- wurtzite GaN (P63mc), In on Ga's site next to Mn on Ga's site, charge -1, spin 5/2, about Cs symmetry, nucleus: In with 4 N at 2.08 to 2.11 Å, part of the defect, 3.21 Å from the atom with the most spin: r2SCAN on HSE06 geometries quadrupole coupling eQVzz/h of ¹¹⁵In -70.5 MHz, net spin on the atom (in its Voronoi cell) 0.008 electrons